bare Cu(111), ordered monolayer of the phosphonic acid C4H11O3P (R-PO(OH)2 → RPO3* + H2, R = butyl), 5.21 molecules per nm², 2 per cell
functional: rev-vdW-DF2
remark: includes a rearrangement of the surface; without spin, though the layer may be magnetic
number of gauche defects in the tails: 0 per cell
average number of bonds anchoring the adsorbate to the surface: 5 per molecule
average O–Cu bond length (molecule–surface): 2.02 angstrom